Calculated properties

Pb solute atom in the Σ9 (221)/[1-10] symmetric tilt GB of face-centred cubic Au, solute coverage of one atom per 0.77 nm² by r2SCAN meta-GGA (remark: not checked against measurements) => E_seg^FS (substitutional site in bulk Au → as-cleaved surface site, negative = bound) -1.23 eV